crystal; symmetry; method; RPA formation energy [eV atom⁻¹]; E_coh (RPA) [eV atom⁻¹]
PdBa; Cmcm, No. 63; the RPA on formation and cohesion (on r2SCAN's orbitals); -0.58; 3.26